{"formula": "Cl-passivated Si(110)", "case": "reaction SiCl2(g) + Cl* → SiCl3* (insertion in a surface bond) at a surface Si atom, 1.25 nm² cell", "xc": "transition-state theory on rev-vdW-DF2//r2SCAN+rVV10", "remark": "not checked against measurements; includes the strain of a crowded layer", "log10 of the reaction rate per free site in s⁻¹ from the gas at 1 Torr and 400 °C": -6.3, "log10 of the reaction rate per free site in s⁻¹ from the gas at 1 Torr and 600 °C": -4.6, "log10 of the reaction rate per free site in s⁻¹ from the gas at 1 Torr and 800 °C": -3.4, "log10 of the reaction rate per free site in s⁻¹ from the gas at 1 Torr and 1000 °C": -2.7, "log10 of the rate constant in s⁻¹ from the adsorbed state at 400 °C": 2.3, "log10 of the rate constant in s⁻¹ from the adsorbed state at 600 °C": 4.3}
{"formula": "(101) surface of α-cristobalite SiO2 with 4.9 Q³ silanols per nm²", "case": "reaction O-H* + TiF4 → O-TiF3* + HF (first ligand exchange), 1.63 nm² cell", "xc": "transition-state theory on rev-vdW-DF2//r2SCAN+rVV10", "remark": "r2SCAN+rVV10 missed its lab check on barriers; the products lie above the transition state", "log10 of the reaction rate per free site (s⁻¹) from the gas phase at 1 Torr and 100 °C": 1.2, "log10 of the reaction rate per free site (s⁻¹) from the gas phase at 1 Torr and 200 °C": 0.9, "log10 of the reaction rate per free site (s⁻¹) from the gas phase at 1 Torr and 300 °C": 0.8, "log10 of the reaction rate per free site (s⁻¹) from the gas phase at 1 Torr and 400 °C": 0.7, "log10 of the rate constant (s⁻¹) for reaction from the adsorbed state at 100 °C": 3.6, "log10 of the rate constant (s⁻¹) for reaction from the adsorbed state at 200 °C": 5.3}